Simulation summary

With DFT (r2SCAN), we obtain for Sn$_{3}$Mg$_{4}$GeAs$_{8}$ in P1, no. 1 an average electron effective mass of 0.10 m_e.

Calculations on Na$_{2}$CsSbSe$_{4}$ in I$\bar{4}$2m, no. 121 (uniaxial [100] strain of -0.8%) with PBEsol+D3(BJ) yield an average electron effective mass of 0.38 m_e.

With DFT (r2SCAN), we obtain for HfBi$_{12}$O$_{20}$ in I23, no. 197 an average electron effective mass of 0.54 m_e.

Calculations on CsRb2Ag3As2 in R-3m with hybrid DFT (HSE06) yield an average electron effective mass of 0.35 m_e.

With hybrid DFT (HSE06), we obtain for GaInZn$_{3}$Se$_{6}$ in R3, no. 146 an average electron effective mass of 0.16 m_e.

Calculations on Bi$_{2}$Sr$_{2}$O$_{2}$Se$_{3}$ in C2/m, no. 12 (-1.5% (001) biaxial strain) with DFT (r2SCAN) yield an average electron effective mass of 0.44 m_e.

Calculations on AlGa$_{4}$InP$_{6}$ in Pmm2, no. 25 (uniaxial [001] strain of +2%) with DFT (r2SCAN) yield an average electron effective mass of 0.36 m_e.

With TM, we obtain for Ba$_{4}$SSe$_{3}$ in Cmmm, no. 65 (remark: doubtful) an average electron effective mass of 0.42 m_e.

With DFT-LDA, we obtain for Li2AuTaSe2S2 in Fmm2 an average electron effective mass of 0.33 m_e.

With DFT-LDA, we obtain for GaAlRb$_{2}$S$_{4}$ in C2, no. 5 (remark: doubtful: this method may have relaxed the cell to another structure than the given one) an average electron effective mass of 0.36 m_e.

With DFT (PBEsol), we obtain for GaIrTiSr in F$\bar{4}$3m, no. 216 (remark: doubtful) an average electron effective mass of 0.92 m_e.

With DFT (r2SCAN), we obtain for indium disilicate (In$_{2}$Si$_{2}$O$_{7}$) in Fd$\bar{3}$m, no. 227 (+1% (001) biaxial strain) an average electron effective mass of 0.30 m_e.

Calculations on InAlSi$_{2}$Te$_{6}$ in P312, no. 149 with rev-vdW-DF2 (remark: doubtful) yield an average electron effective mass of 0.22 m_e.

With rev-vdW-DF2, we obtain for Au$_{2}$TeBr$_{6}$ in R$\bar{3}$, no. 148 an average electron effective mass of 0.39 m_e.

With rev-vdW-DF2, we obtain for AlB$_{2}$N$_{3}$ in C2/m, no. 12 (remark: doubtful) an average electron effective mass of 0.67 m_e.

With rev-vdW-DF2, we obtain for MgPbSe$_{2}$ in Amm2, no. 38 (keeping the PbCdSe$_{2}$ lattice) an average electron effective mass of 0.36 m_e.